Compound, Case, Functional, Remark, ¹⁷O NMR quadrupolar coupling parameter C_Q [MHz], EFG tensor asymmetry
InGaZnO4 in the amorphous state, "O atom (bonded to 2 Ga and 1 Zn; 3.01 Å from the defect) at interstitial H (charge -1; as H on metal; nearest metals Zn at 1.7 Å, Zn at 1.8 Å, Ga at 3.0 Å, Ga at 3.0 Å and Zn at 3.2 Å)", r²SCAN, such values missed their lab check; a learned potential made the glass; usually not the lowest form at this charge, 4.05, 0.24